[r2SCAN] CaCu7O12 (space group Im-3), neutral C interstitial, 40-atom cell, from the pure elements: formation enthalpy = -0.80 eV
[PET-OMat-S (machine-learned potential)] Ba2Ag4BiAs3 (space group P-4m2), neutral Ag-on-As antisite (4-fold site), 30-atom cell, from the pure elements: formation enthalpy = 0.11 eV
[r2SCAN+D3(BJ)-ATM] ordered W0.75Mo0.25Se1.75Te0.25 (space group Pm), neutral W vacancy defect (site 3 of 3), 24-atom cell, from the pure elements: formation enthalpy = 4.64 eV
[r2SCAN] V2MoMn (space group P4/mmm), neutral Mo-on-Mn antisite, 32-atom cell, from the pure elements: formation enthalpy = -0.05 eV